Calculated properties

V3Ru2Fe2 (C2/m), spins parallel
functional: r²SCAN
net magnetization: 0.41 μB/atom